Calculated properties

When Li₂TaNbO₆ [R3, #146] (+2.25% biaxial strain parallel to (11-20)) is calculated with DFT (PBE), the calculated Eg^dir is 3.395 eV.